Calculated properties

TlInCl2 in Fm-3m
functional: r2SCAN+rVV10
B0: 31 GPa

CaAgP in P63/mmc
functional: PBEsol
B0: 70 GPa

AlHfTe in P4/nmm
functional: r2SCAN
B0: 91 GPa

NaHfW3Si8N16 in P-6m2
functional: r2SCAN
B0: 104 GPa

Rb2CuTaSe4 in Fddd
functional: r2SCAN+rVV10
B0: 21 GPa

K2Th3As3S2 in I4/mmm
functional: r2SCAN+rVV10
B0: 59 GPa

Mg4SnGe11Se24 in P312
functional: r2SCAN
B0: 25 GPa

ZrIrAl5 in P4/mmm
functional: r2SCAN
B0: 127 GPa

Zr2Co3Al in P63/mmc
functional: r2SCAN
B0: 134 GPa

Li2ZnGaAlS5 in P21
functional: r2SCAN+rVV10
B0: 56 GPa

ThHf2N2 in R-3m
functional: r2SCAN
B0: 173 GPa

Sc7HfV7O28(CO4) in Cm
functional: r2SCAN
B0: 165 GPa